amorphous InGaZnO4 with a low mass density of 4.75 g cm⁻³, In atom (neighbours O at 2.12, 2.13, 2.16, 2.22 and 2.54 Å; H at 2.03 Å; nearest metal Zn at 3.00 Å; 2.03 Å from the defect) at an O vacancy holding one H (charge +1; as H on metal; the missing O was bonded to 3 In; nearest metals In at 2.0 Å, In at 2.2 Å, In at 2.3 Å, Ga at 3.2 Å and Zn at 3.6 Å) by r2SCAN (remark: not checked against measurements; a learned potential made the glass; without the cell's charged background, about 0.2 eV higher per unit of positive charge; with the core hole its sign may differ) → initial-state In 1s binding-energy shift (relative to its element's mean in the defect-free film) 0.74 eV, initial-state In 1s binding-energy shift (relative to the same atom without the defect) 0.58 eV